Calculated properties

Q: What does r²SCAN give for an O atom (bonded to 1 In, 1 Ga and 1 Zn; 3.69 Å from the defect) at an O vacancy (charge +2; the missing O was bonded to 1 In, 1 Ga and 1 Zn; nearest metals In at 2.5 Å, Zn at 2.7 Å, Ga at 2.8 Å, Zn at 3.0 Å and In at 3.1 Å) in amorphous InGaZnO4 of low density (5.24 g/cm³) (remark: such values missed their lab check; a learned potential made the glass)?
A: The C_Q(¹⁷O) is 4.42 MHz and the EFG tensor asymmetry is 0.75.

Task: estimate the LAK on r2SCAN geometries result for an O atom (bonded to 3 Ga; to 2 Ga without the defect; 3.22 Å from the defect) at interstitial H (charge -1; as H on metal; nearest metals Ga at 1.7 Å, Ga at 1.8 Å, Ga at 3.2 Å, Ga at 3.3 Å and Ga at 3.6 Å) in a-GaZnO (Ga:Zn = 2:1) (remark: such values missed their lab check; a learned potential made the glass; usually not the lowest form at this charge; includes a lasting rearrangement of the glass).
Answer: C_Q(¹⁷O) 5.15 MHz

Task: estimate the HSE06 on r2SCAN geometries result for an O atom (bonded to 2 In and 1 Ga; 3.87 Å from the defect) at interstitial H (charge +1; as a hydroxyl; nearest metals Zn at 2.6 Å, In at 2.6 Å, In at 2.6 Å, Zn at 3.0 Å and Ga at 3.0 Å) in amorphous oxide with a metal composition of In:Ga:Zn = 2:1:1 (remark: such values missed their lab check; a learned potential made the glass).
Answer: C_Q(¹⁷O) 5.05 MHz

Task: estimate the LAK on r2SCAN geometries result for an O atom (bonded to 1 In and 2 Ga; 3.68 Å from the defect) at an O vacancy (charge +2; the missing O was bonded to 3 In; nearest metals In at 2.3 Å, In at 2.4 Å, In at 2.7 Å, Ga at 3.0 Å and Zn at 3.1 Å) in amorphous oxide with a metal composition of In:Ga:Zn = 4:2:3 (remark: such values missed their lab check; a learned potential made the glass; includes a lasting rearrangement of the glass).
Answer: C_Q(¹⁷O) 3.55 MHz

Task: estimate the LAK on r2SCAN geometries result for an O atom (bonded to 2 In and 1 Ga; 3.39 Å from the defect) at an O vacancy holding two H (charge +2; as one H on metal and a hydroxyl; the missing O was bonded to 2 In and 1 Ga; nearest metals Ga at 1.9 Å, In at 2.3 Å, In at 2.3 Å, Ga at 3.6 Å and In at 3.7 Å) in a-InGaO (In:Ga = 1:1) (remark: such values missed their lab check; a learned potential made the glass).
Answer: C_Q(¹⁷O) 5.06 MHz

Task: estimate the r²SCAN result for an O atom (bonded to 4 In; 3.58 Å from the defect) at an O vacancy holding one H (charge +1; as H on metal; the missing O was bonded to 3 In; nearest metals In at 2.0 Å, In at 2.1 Å, In at 2.8 Å, In at 3.3 Å and In at 3.7 Å) in a-InZnO (In:Zn = 2:1) (remark: such values missed their lab check; a learned potential made the glass).
Answer: C_Q(¹⁷O) -2.50 MHz and EFG tensor asymmetry 0.11

Q: What does r²SCAN give for an O atom (bonded to 1 In, 1 Ga and 2 Zn; 2.85 Å from the defect) at interstitial H (charge -1; as a hydroxyl; nearest metals Zn at 2.3 Å, Ga at 2.4 Å, Zn at 2.7 Å, In at 2.8 Å and Ga at 2.8 Å) in amorphous oxide with a metal composition of In:Ga:Zn = 3:1:2 (remark: such values missed their lab check; a learned potential made the glass; it may ionize in a larger cell; metals trap two of the electrons, and in HSE06 such forms are almost never as stable as charge +1; includes a lasting rearrangement of the glass)?
A: The C_Q(¹⁷O) is -2.04 MHz and the EFG tensor asymmetry is 0.36.

Task: estimate the r²SCAN result for an O atom (bonded to 1 In, 1 Ga and 1 Zn; to 2 In, 1 Ga and 1 Zn without the defect; 3.67 Å from the defect) at interstitial H (charge -1; as a hydroxyl; nearest metals In at 2.6 Å, Ga at 2.6 Å, In at 2.6 Å, Ga at 2.9 Å and Ga at 3.3 Å) in amorphous In-Ga-Zn oxide (In:Ga:Zn = 1:2:1) (remark: such values missed their lab check; a learned potential made the glass; metals trap two of the electrons, and in HSE06 such forms are almost never as stable as charge +1; includes a lasting rearrangement of the glass; the sign means little, as η is near 1).
Answer: C_Q(¹⁷O) 3.91 MHz and EFG tensor asymmetry 0.98

Task: estimate the HSE06 on r2SCAN geometries result for an O atom (bonded to 2 In, 1 Ga and 1 Zn; 3.87 Å from the defect) at interstitial H (charge -1; as a hydroxyl; nearest metals Zn at 2.4 Å, Zn at 2.5 Å, In at 2.6 Å, In at 2.6 Å and In at 2.7 Å) in amorphous oxide with a metal composition of In:Ga:Zn = 2:1:3 (remark: such values missed their lab check; a learned potential made the glass; metals trap two of the electrons, and in HSE06 such forms are almost never as stable as charge +1; includes a lasting rearrangement of the glass).
Answer: C_Q(¹⁷O) -1.32 MHz

Task: estimate the r²SCAN result for an O atom (bonded to 2 In, 1 Ga and 1 Zn at 1.92 to 2.27 Å) in amorphous In-Ga-Zn oxide (In:Ga:Zn = 2:2:1) (defect-free, quenched sample 7) (remark: such values missed their lab check; a learned potential made the glass).
Answer: C_Q(¹⁷O) 2.00 MHz and EFG tensor asymmetry 0.16

Q: What does HSE06 on r2SCAN geometries give for an O atom (bonded to 3 In and 1 Zn; 2.60 Å from the defect) at an O vacancy holding one H (charge +1; as H on metal; the missing O was bonded to 4 In; nearest metals In at 2.1 Å, In at 2.2 Å, In at 2.2 Å, In at 2.4 Å and Zn at 3.5 Å) in amorphous In-Zn oxide (In:Zn = 1:1) (remark: such values missed their lab check; a learned potential made the glass)?
A: The C_Q(¹⁷O) is 1.88 MHz.

Task: estimate the r²SCAN result for an O atom (of a hydroxyl; neighbours In at 2.12 Å (which has 5 O), In at 2.17 Å (5 O); H at 0.981 Å; 0.98 Å from the defect) at interstitial H (charge -1; as a hydroxyl; nearest metals In at 2.5 Å, In at 2.6 Å, In at 2.8 Å, Zn at 2.8 Å and Ga at 3.0 Å) in amorphous In-Ga-Zn oxide (In:Ga:Zn = 1:1:2) (remark: such values missed their lab check; a learned potential made the glass; metals trap two of the electrons, and in HSE06 such forms are almost never as stable as charge +1; includes a lasting rearrangement of the glass).
Answer: C_Q(¹⁷O) 6.12 MHz and EFG tensor asymmetry 0.69

Task: estimate the HSE06 on r2SCAN geometries result for an O atom (bonded to 2 In and 1 Ga at 1.83 to 2.38 Å) in amorphous oxide with a metal composition of In:Ga:Zn = 5:1:3 (pristine structure from quench run 2) (remark: such values missed their lab check; a learned potential made the glass).
Answer: C_Q(¹⁷O) 4.74 MHz

Task: estimate the LAK on r2SCAN geometries result for an O atom (bonded to 1 In, 1 Ga and 1 Zn at 1.88 to 2.12 Å) in amorphous oxide with a metal composition of In:Ga:Zn = 1:1:4 (pristine structure from quench run 4) (remark: such values missed their lab check; a learned potential made the glass).
Answer: C_Q(¹⁷O) -3.74 MHz

Q: What does HSE06 on r2SCAN geometries give for an O atom (bonded to 3 In; 2.93 Å from the defect) at an O vacancy holding one H (charge +1; as H on metal; the missing O was bonded to 1 In and 3 Zn; nearest metals Zn at 2.0 Å, Zn at 2.1 Å, Zn at 2.4 Å, In at 2.5 Å and In at 3.0 Å) in amorphous oxide with a metal composition of In:Ga:Zn = 3:1:1 (remark: such values missed their lab check; a learned potential made the glass)?
A: The C_Q(¹⁷O) is 5.05 MHz.